Calculated properties

- Pb3Si2C [I-4m2]: DFT (PBE) lowest optical phonon at the zone centre (negative if imaginary) 38.94 cm⁻¹